Computed values

[MS-PBEl] Zr2GeN [P63/mmc]: formation energy per atom = -1.19 eV per atom
[DFT-r2SCAN] TaIrAu [Imm2]: formation energy per atom = -0.37 eV per atom
[PET-OMAD-S (machine-learned potential)] Hg4ZnSeTe4 [R3m]: formation energy per atom = -0.19 eV per atom
[PET-MAD-S 1.6 (machine-learned potential)] NaAgPo [P4/nmm]: formation energy per atom = -0.51 eV per atom
[WC] CaMnSiCO6 [R3] (remark: doubtful: it includes the strain energy of another functional's geometry): formation energy per atom = -2.04 eV per atom
[DFT (LDA)] BeAg₂I₄ [I4̄2m] (remark: doubtful: it includes the strain energy of another functional's geometry): formation energy per atom = -0.59 eV per atom
[MACE-MPA-0 (machine-learned potential)] NiCu₃Ag₂ [P3̄m1]: formation energy per atom = 0.14 eV per atom
[DFT-HSE06] LiCaYF6 [P3]: formation energy per atom = -3.94 eV per atom
[DFT-HSE06] Zr₄Ta₄SiGe₃ [Amm2]: formation energy per atom = -0.78 eV per atom
[DFT-r2SCAN] Ca₂Zn₃S₅ [R3m]: formation energy per atom = -1.37 eV per atom
[DFT-HSE06] Li₃Lu₂ScPt₃Ge₃ [Imm2]: formation energy per atom = -0.98 eV per atom
[r2SCAN+D3(BJ)] Au₂InGaTe₄ [P1]: formation energy per atom = -0.23 eV per atom